Crystal, Case, Theory, Remark, Screening component of the substrate-referenced oxygen 1s binding-energy shift [eV]
"hydroxylated wurtzite ZnO(0001), with 5.6 bridging OH per nm²", "surface O atom (bonded to Zn, and to Si of the adsorbate; 0.1 Å above the adsorbate-free surface's top heavy atom) beside the adsorbed product of the step O-H* + SiH3(NiPr2) → O-SiH3* + HNiPr2, coverage 0.92 per nm²", r²SCAN ΔSCF on r²SCAN+rVV10 geometries, "its lab check passed, but had no case like this; the slab has an unscreened polarization field; the product may have lower forms", 0.64